Calculated properties

1. 2H-tungsten diselenide (P6$_{3}$/mmc, No. 194), neutral W vacancy (VW), W-rich: r²SCAN+rVV10 defect formation enthalpy ΔH$_{f}$ 5.43 eV
2. BaSc4Si5O17 (P21/m), (100) surface, ending in 2 O over Sc2O7, from the bulk band edges: HSE06 hybrid DFT EA 1.64 eV
3. AlIrBr$_{6}$ (C2, No. 5): HSE06 hybrid DFT computed bandgap in the monolayer limit 3.58 eV
4. double perovskite bismuth nickel manganese oxide(10$\bar{1}$) (P2$_{1}$/c, No. 14), outermost layer half a layer of O, subsurface half a layer of O, O, Bi$_{2}$NiMn, O, 2 O, 2 O and O: r²SCAN+U direction-averaged surface stress (tensile positive) 1.3 N/m